DFT results

Crystal	System	Functional	Remark	Integrated IR absorption intensity per cell, polarised along the surface normal [km/mol]
α-cristobalite SiO2(101) with 4.9 single silanols per nm²	band of the twist of CH2 bonded to C and N (mixed with the rock of CH3 bonded to C; wag of CH2 bonded to C and N; 6 modes per cell) at the reacting site after the step O-H* + Hf(NEt2)4 → O-Hf(NEt2)3* + HNEt2, 1.6 nm² cell	DFT-PBEsol	not checked against measurements; the product may have lower forms	5.6